Calculated properties

We ran PET-OMAD-S (machine-learned potential) on Pb3Sn2SeTe4 (space group I4mm) (+1.2% uniaxial strain along [100]) and found that its E_strained − E_unstrained is 0.459 meV per atom and its axial stress under uniaxial loading (tensile positive) is 0.393 GPa. When MoOBr4 (space group P1) is calculated with DD-PBE0, the calculated electronic band gap is 1.3 eV. We ran GFN1-xTB (tight binding) on β-elemental tin (space group I4₁/amd) (ε_biax = -1% in the (110) plane) and found that its E_strained − E_unstrained is 3.065 meV per atom and its mean in-plane normal stress in the tension-positive convention is -1.935 GPa. When α-PbO2-type germanium(IV) oxide (ε_biax = -1.5% in the (001) plane) is calculated with r2SCAN, the E_strained − E_unstrained is 6.426 meV per atom and the mean in-plane normal stress in the tension-positive convention is -7.728 GPa.